Simulation summary

PBEsol on HSE06 geometries gives N in an interstitial position (N(i)) in low quartz (silica) (charge 0, spin 1/2, about C1 symmetry, nucleus: Si with 3 O at 1.60 Å and 1 N at 1.74 Å, 2.56 Å from the atom with the most spin) an integrated spin magnetization in the atom's Voronoi volume of 0.011 electrons.
r²SCAN on HSE06 geometries predicts that the C-vacancy pair (CO–VO) in HfZrO4 (HZO) (Pc, monoclinic) (polar orthorhombic phase, Hf and Zr in alternate (001) planes, charge -1, spin 1/2, on the O site with 1 Hf and 2 Zr at a mean 2.11 Å and the O site with 2 Hf and 2 Zr at a mean 2.19 Å, about C1 symmetry, nucleus: Hf with 5 O at 2.08 to 2.21 Å and 1 C at 2.12 Å, 3.93 Å from the atom with the most spin) (remark: this charge is never the stable one) has an integrated spin magnetization in the atom's Voronoi volume of 0.133 electrons.